## Ga5AlN6 (R3), +0.8% uniaxial strain along [0001]
PBE results
lattice constant a: 5.539 Å
lattice constant c: 15.76 Å
density: 5.469 g/cm³
mean distance to the nearest neighbour: 1.943 Å
shortest distance from Al to its first shell of neighbours: 1.908 Å
longest distance from Al to its first shell of neighbours: 1.926 Å

## Y2NBr3 (No. 72), at 3 GPa
r2SCAN results
lattice constant a: 6.861 Å
lattice constant b: 13.21 Å
lattice constant c: 6.154 Å
density: 5.140 g/cm³
mean distance to the nearest neighbour: 2.559 Å
shortest distance from Y to its first shell of neighbours: 2.237 Å

## Ge3Si3N8 (No. 5), +1% biaxial strain in the (010) plane
PBEsol results
lattice constant a: 9.463 Å
lattice constant b: 6.568 Å
lattice constant c: 6.644 Å
density: 4.666 g/cm³
mean distance to the nearest neighbour: 1.769 Å
shortest distance from N to its first shell of neighbours: 1.737 Å

## Mo4Se3Te5 (No. 6), at 2 GPa
r2SCAN+D3(BJ) results
lattice constant a: 6.130 Å
lattice constant b: 3.397 Å
lattice constant c: 13.16 Å
density: 7.636 g/cm³
mean distance to the nearest neighbour: 2.633 Å
shortest distance from Se to its first shell of neighbours: 2.514 Å